Calculated properties

| Formula | System | Theory | Remark | Principal value of A(⁵⁵Mn) with the smallest absolute value [MHz] | ⁵⁵Mn principal hyperfine coupling constant of intermediate magnitude [MHz] | ⁵⁵Mn principal hyperfine coupling constant (largest in magnitude) [MHz] | Contact hyperfine coupling of manganese-55 arising from core spin polarization [MHz] |
|---|---|---|---|---|---|---|---|
| gallium mononitride | V_N-Mn_Ga associate, charge 0, spin 5/2, about Cs symmetry, nucleus: Mn with 3 N at 2.06 Å, part of the defect and with the most spin | DFT-HSE06 | transition-metal guests' couplings missed their lab check; the orbital term is left out, and may be large | -79.2 | -79.4 | -93.3 | -222 |